Calculations on CuAu-type InGaP2 (+1% uniaxial strain along [001], other dimensions held) with DD-r2SCANH yield a calculated direct band gap of 1.729 eV. In experiments on unstrained Ga0.5In0.5P (alloy, F-43m), the band gap is 1.92 eV (298 K, totally disordered alloy, near 1:1 Ga:In).

Calculations on Mg4Au4GaHg3 (P-43m, #215) with rev-vdW-DF2 (remark: doubtful: it includes the strain energy of another functional's geometry) yield a ΔEf of -0.30 eV atom⁻¹.